HSE06 hybrid DFT predicts that tetragonal (P42/nmc) ZrO2 with Si on 9.38% of the cation sites (stress-free, one quasi-random Zr29Si3O64 cell) (remark: not checked against measurements; the tetragonal cell is distorted, and is tetragonal only on average) has a shortest pseudocubic lattice parameter of 5.038 Å, an intermediate edge length of the pseudocubic cell of 5.043 Å and a long-axis lattice parameter of the pseudocubic cell of 5.247 Å.
r2SCAN meta-GGA gives Si substituting for Ti at the asymmetric 82° grain boundary (-1 3 -2)/(-1 0 1) in C54 TiSi2 (lowest arrangement found, 9.93 antisite atoms per nm², with a the shortest axis and c the longest) (remark: not checked against measurements; a lower structure may exist) an avg. segregation energy per anti-site atom (ref. substitutional site in bulk TiSi$_{2}$, negative = attractive) of -1.99 eV.
rev-vdW-DF2//r2SCAN+rVV10 predicts that the reaction ethanedithiol → C2H5S2* + H* (by S-H scission, opening one of the surface's Si-N bonds; ethanedithiol = 1,2-ethanedithiol) on amorphous Si$_{3}$N$_{4}$, surface groups: 4.3 NH$_{2}$/nm² + 4.3 NH/nm² (1.16 nm² periodic slab model) (remark: r2SCAN+rVV10 missed its lab check on barriers; a lower path may exist; its edge-sharing tetrahedra may be unusually reactive; one patch of a glass that a learned potential made; the slab has a lower form) has a transition-state energy relative to the adsorbed state of 0.53 eV and an energy of the transition state with respect to the separated reactants of -0.20 eV.
optB88-vdW//rev-vdW-DF2 gives the reaction NiH(tmeda)Cl* → Ni(tmeda)Cl* + H* on Al/Ni-terminated NiAl(110) (tmeda: tetramethylethylenediamine) (remark: this method puts whole depositions too far uphill) a reaction energy E$_{rxn}$, non-interacting separate adsorbates of 0.17 eV.
HSE06 hybrid DFT gives an iron-for-hafnium substitution (FeHf) in hafnon (hafnium silicate) (remark: this charge state isn't settled) a nearest-neighbor Fe-O distance (charge state 0) of 2.00 Å, a Fe off-site displacement, q = 0 of 0.23 Å, a nearest-neighbor Fe-O distance (charge state -1) of 2.08 Å, a Fe off-site displacement, q = -1 of 0.01 Å, a nearest-neighbor Fe-O distance (charge state -2) of 2.13 Å and a Fe off-site displacement, q = -2 of 0.16 Å.
DFT (PBEsol) gives the band of the bend of AsH bonded to As and two Ga (the higher in wavenumber of 2 such; 4 modes per cell) on GaAs(100)-(2×2), ending in As dimers with one H each (slab model with a cell area of 1.3 nm²) (remark: not checked against measurements; rough, from few k-points) an integrated IR absorption intensity per cell, summed over both in-plane polarisations of 410 km/mol.
harmonic transition-state theory on optB88-vdW//rev-vdW-DF2 predicts that Ta(CH$_{3}$)$_{2}$Cl$_{2}$* + NH$_{3}$* formation from Ta(CH$_{3}$)$_{2}$(NH$_{3}$)Cl$_{2}$* on the (10$\bar{1}$1) plane of ε-TaN with a terminating N layer (remark: the same calculation in rev-vdW-DF2 missed its lab check on barriers; a stray imaginary mode, so a lower structure may lie near) has a 200 °C forward rate constant, log10(k/s⁻¹) of 4.5, a 300 °C forward rate constant, log10(k/s⁻¹) of 6.1, a 400 °C forward rate constant, log10(k/s⁻¹) of 7.3 and a log10 k$_{b}$ (s⁻¹ per site, unit coverages) at 300 °C of -0.1.
r2SCAN meta-GGA predicts that an extra Cd atom in amorphous InGaZnO4 (charge +2, mean over cells' lowest sites) (remark: a learned potential made the glass) has an atoms-in-molecules (AIM) charge on Cd of 1.29 e and a total magnetisation of 0 μB.
PBEsol on r2SCAN geometries predicts that interstitial Ta in amorphous TaN (starting positions at the largest voids, after relaxation, mean over sites) (remark: the same calculation in r2SCAN missed its lab check; a learned potential made the glass; other atoms move most in some hops; single hops understate the barrier to diffusion) has a minimum single-hop barrier of 1.97 eV and an E$_{sol}$ at the saddle point of the easiest hop, referenced to bulk Ta of 1.86 eV.
r2SCAN with semicore states gives an O atom (bonded to 2 In and 1 Ga at 1.87 to 2.19 Å) in amorphous InGaZnO_x (In/Ga/Zn molar ratio 10/1/1) (no defects, quench #3) (remark: such values missed their lab check; a learned potential made the glass) a nuclear quadrupole coupling constant C_Q of ¹⁷O of 3.07 MHz.
HSE06 hybrid DFT predicts that Ni-doped polar orthorhombic ZrO$_{2}$ (Pca2₁) with Ni on 6.25% of cation sites and charge-compensating vacancies on 3.12% of O sites (stress-free, Zr$_{30}$Ni$_{2}$O$_{62}$ SQS supercell, one configuration) has a one third of the trace of the static dielectric tensor at fixed strain of 25.7, an ε$_{11}$^S (static, a = long axis) of 20.5, a low-frequency dielectric constant along [010], clamped cell of 25.7 and a κ along the polar axis c (static, fixed strain) of 31.1.
CCSD(T)//ωB97X-D3(BJ) gives the H-loss channel forming MoHCl⁻ in DEA to gaseous MoH$_{2}$Cl (remark: not checked against measurements) a 0 K thermochemical threshold energy of 0.58 eV.